First-principles data

Calculations on Ag3 N1 O3 Se1 (R3c, rhombohedral) with r²SCAN+rVV10 yield a theoretical band gap of 0.9 eV.
Calculations on Ba2Zn2SnAs (P-6m2) with DFT-PBEsol yield a bulk modulus of 42 GPa.
With HSEsol, we obtain for Hg1 Pb1 S1 Se1 (P3m1, trigonal) a theoretical smallest direct gap of 1.505 eV.
Calculations on Bi1 I6 Li2 Na1 (R3, rhombohedral) with DFT-PBEsol yield a bulk modulus of 17 GPa.